Formula & Space group & System & Method & d_min(Na–O), q = -1 [angstrom] & off-center displacement of Na (charge state -1) [angstrom] \\
\hline
rutile O₂Ti & P4₂/mnm, no. 136 & Na substitutional on Ti & DFT-HSE06 & 2.13 & 0.21 \\